First-principles data

Calculations on CuNiSn₄ intermetallic (R3̄m) with DFT-HSE06 yield a density of electronic states g(E) within roughly 0.2 eV on either side of the Fermi level of 0.304 states/eV per atom.

With DFT-HSE06, we obtain for MnAuNi intermetallic (I4mm) (remark: not the ground state) a density of electronic states g(E) within roughly 0.2 eV on either side of the Fermi level of 0.395 states/eV per atom, an electron spin polarization in an energy window around EF of -39.32 % and a maximum site-projected spin moment of 4.203 μB.

Calculations on PdNiAgIn₂ intermetallic (P3m1) (at 8 GPa) with DFT (LDA) yield a density of electronic states g(E) within roughly 0.2 eV on either side of the Fermi level of 0.489 states/eV per atom.

With OFR2, we obtain for anti-CdI2-type Ti2O (P-3m1) (-1% uniaxial strain along [1-100]) a density of electronic states g(E) within roughly 0.2 eV on either side of the Fermi level of 0.342 states/eV per atom, an average band velocity magnitude at EF of 4.067 10⁵ m/s, a strain energy Es of 1.178 meV/atom and a uniaxial stress (tension positive) of -2.974 GPa.

Calculations on TaRuCo intermetallic (P6₃/mmc) (+3% uniaxial strain along [0001]) with DFT-HSE06 yield a density of electronic states g(E) within roughly 0.2 eV on either side of the Fermi level of 0.362 states/eV per atom, a strain energy Es of 15.14 meV/atom and a uniaxial stress (tension positive) of 11.48 GPa.

With DFT-r2SCAN, we obtain for Ni₂Al intermetallic (I4/mcm) (at 8 GPa) a density of electronic states g(E) within roughly 0.2 eV on either side of the Fermi level of 0.555 states/eV per atom.

Calculations on MgSc₂O (magnesium scandium oxide) (R3m) with DFT (LDA) yield a density of electronic states g(E) within roughly 0.2 eV on either side of the Fermi level of 0.728 states/eV per atom and an average band velocity magnitude at EF of 2.629 10⁵ m/s.

With AM05, we obtain for YScCTe (P3̄m1) (on the lattice of YScCSe) a density of electronic states g(E) within roughly 0.2 eV on either side of the Fermi level of 0.205 states/eV per atom.

Calculations on Sc₂C (discandium carbide) (P3̄m1) (+1% biaxial strain in the (0001) plane) with DFT-PBEsol yield a density of electronic states g(E) within roughly 0.2 eV on either side of the Fermi level of 0.951 states/eV per atom, an average band velocity magnitude at EF of 2.086 10⁵ m/s, a strain energy Es of 2.717 meV/atom and a direction-averaged in-plane stress σip (positive for tension) of 2.373 GPa.

With DFT-r2SCAN, we obtain for Cu₄ZnAl intermetallic (C2/m) (-1.5% biaxial strain in the (100) plane) (remark: doubtful: it relaxed to a cell whose proportions differ from the given one's by over 8%) a density of electronic states g(E) within roughly 0.2 eV on either side of the Fermi level of 0.247 states/eV per atom, a strain energy Es of 2.622 meV/atom and a direction-averaged in-plane stress σip (positive for tension) of -2.279 GPa.

Calculations on D022 niobium trialuminide with DFT-r2SCAN yield a density of electronic states g(E) within roughly 0.2 eV on either side of the Fermi level of 0.139 states/eV per atom, an isotropic shear modulus μ (Hill approximation) of 116.1 GPa, a Young's modulus (Voigt–Reuss–Hill average) of 271.6 GPa, an elastic stiffness constant C11 of 267.2 GPa, an elastic stiffness constant C12 of 101.0 GPa and an elastic stiffness constant C13 of 51.33 GPa.

With vdW-DF-cx, we obtain for YZrIr₂Al intermetallic (I4̄m2) a density of electronic states g(E) within roughly 0.2 eV on either side of the Fermi level of 0.734 states/eV per atom.

Calculations on PdGaO2 (R-3m) with DFT (LDA) yield a density of electronic states g(E) within roughly 0.2 eV on either side of the Fermi level of 0.118 states/eV per atom.

Calculations on MgYIr₂Ga₂ intermetallic (P3̄m1) (+2% biaxial strain in the (0001) plane, other dimensions held) with BLYP yield a density of electronic states g(E) within roughly 0.2 eV on either side of the Fermi level of 0.325 states/eV per atom.

Calculations on In₆LuScO₂ (indium lutetium scandium oxide) (Fm3̄m) with HSEsol yield a density of electronic states g(E) within roughly 0.2 eV on either side of the Fermi level of 0.610 states/eV per atom.

With N12, we obtain for TaPt₂Ni intermetallic (I4̄m2) a density of electronic states g(E) within roughly 0.2 eV on either side of the Fermi level of 0.392 states/eV per atom and an average band velocity magnitude at EF of 4.728 10⁵ m/s.

With v2-sregTM, we obtain for NbBSe (R3̄m) a density of electronic states g(E) within roughly 0.2 eV on either side of the Fermi level of 0.226 states/eV per atom.

Calculations on SiAs (silicon arsenide) (I4mm) (on the lattice of GeAs) with DFT-r2SCAN yield a density of electronic states g(E) within roughly 0.2 eV on either side of the Fermi level of 0.217 states/eV per atom, an average band velocity magnitude at EF of 14.62 10⁵ m/s, a ħω_p (directional average) of 7.651 eV, an ωp (basal plane) of 9.170 eV, a free-carrier plasma energy in the c direction of 2.723 eV and a direction-averaged ρλ of 12.20 10⁻¹⁶ Ω m².

With mBEEF, we obtain for TiNb2Pt (Ama2) a density of electronic states g(E) within roughly 0.2 eV on either side of the Fermi level of 0.634 states/eV per atom.

Calculations on Lu₂HfN₃ (lutetium hafnium nitride) (P3̄m1) (on the lattice of Y2HfN3) with DFT-PBEsol yield a density of electronic states g(E) within roughly 0.2 eV on either side of the Fermi level of 0.175 states/eV per atom.

Calculations on La₂Sn₂Te (lanthanum tin telluride) (R3̄m) with DFT-r2SCAN yield a density of electronic states g(E) within roughly 0.2 eV on either side of the Fermi level of 0.392 states/eV per atom, a ħω_p (directional average) of 3.450 eV, an ωp (basal plane) of 4.069 eV, a free-carrier plasma energy in the c direction of 1.610 eV, a direction-averaged ρλ of 26.27 10⁻¹⁶ Ω m² and an in-plane ρ0 × λ (⊥ c) of 19.12 10⁻¹⁶ Ω m².

With HSE03, we obtain for Ti3Al2 (R-3m) a density of electronic states g(E) within roughly 0.2 eV on either side of the Fermi level of 0.377 states/eV per atom, an electron spin polarization in an energy window around EF of -24.22 % and a maximum site-projected spin moment of 0.868 μB.

Calculations on Ti₂Te (titanium telluride) (P6₃/mmc) with DFT-HSE06 yield a density of electronic states g(E) within roughly 0.2 eV on either side of the Fermi level of 0.481 states/eV per atom.

Calculations on Zr₃Ti₂Zn intermetallic (P4/mmm) with r2SCAN+D3(BJ)-ATM yield a density of electronic states g(E) within roughly 0.2 eV on either side of the Fermi level of 1.321 states/eV per atom.

Calculations on CaCuIn₂ intermetallic (Cmcm) (at 0.5 GPa) with DFT-PBEsol yield a density of electronic states g(E) within roughly 0.2 eV on either side of the Fermi level of 0.302 states/eV per atom.

Calculations on TaTiMo₂ intermetallic (Cmmm) with DFT-PBEsol yield a density of electronic states g(E) within roughly 0.2 eV on either side of the Fermi level of 1.085 states/eV per atom, an average band velocity magnitude at EF of 4.128 10⁵ m/s, an isotropic shear modulus μ (Hill approximation) of 69.45 GPa, a Young's modulus (Voigt–Reuss–Hill average) of 188.0 GPa, a ħω_p (directional average) of 6.876 eV and a direction-averaged ρλ of 5.825 10⁻¹⁶ Ω m².

With DFT-PBEsol, we obtain for Y2NiMg (P4/mmm) a density of electronic states g(E) within roughly 0.2 eV on either side of the Fermi level of 0.713 states/eV per atom, an isotropic shear modulus μ (Hill approximation) of 27.62 GPa, a Young's modulus (Voigt–Reuss–Hill average) of 71.25 GPa, an elastic stiffness constant C11 of 115.2 GPa, an elastic stiffness constant C12 of 33.83 GPa and an elastic stiffness constant C13 of 42.58 GPa.

With MS0, we obtain for HfZrW₂Ge₂ (hafnium zirconium tungsten germanide) (I4mm) (on the lattice of HfZrV2Ge2) a density of electronic states g(E) within roughly 0.2 eV on either side of the Fermi level of 0.413 states/eV per atom.

With r2SCAN-L, we obtain for Mo₅PtAl₂ intermetallic (P4̄m2) (on the lattice of Mo5CuAl2) a density of electronic states g(E) within roughly 0.2 eV on either side of the Fermi level of 0.742 states/eV per atom.

With vdW-DF3-opt2, we obtain for Mg₂CuSn intermetallic (P4/mmm) (remark: doubtful) a density of electronic states g(E) within roughly 0.2 eV on either side of the Fermi level of 0.343 states/eV per atom and an average band velocity magnitude at EF of 10.01 10⁵ m/s.

With DFT-HSE06, we obtain for Nb6Cu3Ag (Amm2) a density of electronic states g(E) within roughly 0.2 eV on either side of the Fermi level of 0.456 states/eV per atom.

Calculations on TaPd intermetallic (P4/nmm) (+3% biaxial strain in the (001) plane) with optB88-vdW yield a density of electronic states g(E) within roughly 0.2 eV on either side of the Fermi level of 0.656 states/eV per atom, an average band velocity magnitude at EF of 3.945 10⁵ m/s, a strain energy Es of 25.86 meV/atom and a direction-averaged in-plane stress σip (positive for tension) of 7.964 GPa.